First-principles data

| Crystal | Symmetry | System | Method | Result |
|---|---|---|---|---|
| Pb2Mg2SSe3 | P4mm | +1.5% biaxial strain in the (110) plane | hybrid DFT (HSE06) | calculated smallest direct gap 1.643 eV; energy relative to the unstrained cell 3.417 meV/atom; mean in-plane stress, positive in tension 1.426 GPa |
| CH4N2Se | Pmc2_1, #26 | - | HISS | calculated smallest direct gap 4.465 eV; hole mass (harmonic mean over directions) 1.099 m_e |